Calculated properties

amorphous indium gallium zinc oxide with an atomic ratio of In:Ga:Zn = 1:1:2, Zn atom (bonded to 4 O; 2.95 Å from the defect) at an O vacancy holding two H (charge 0; as two H on metals; the missing O was bonded to 2 In and 2 Zn; nearest metals Zn at 1.8 Å, In at 2.2 Å, In at 2.4 Å, Zn at 3.0 Å and Ga at 3.4 Å); r2SCAN meta-GGA (remark: such values missed their lab check; a learned potential made the glass); ⁶⁷Zn quadrupolar coupling constant C_Q 38.1 MHz; electric field gradient asymmetry parameter 0.24
InGaZnO4 in the amorphous state, O atom (bonded to 2 Ga and 1 Zn; 3.84 Å from the defect) at an O vacancy (charge 0; the missing O was bonded to 1 Ga and 2 Zn; nearest metals Zn at 1.6 Å, Ga at 1.7 Å, Zn at 1.8 Å, Zn at 2.7 Å and Zn at 3.3 Å); HSE06 on r²SCAN geometries (remark: such values missed their lab check; a learned potential made the glass); ¹⁷O quadrupole coupling constant (C_Q) 5.25 MHz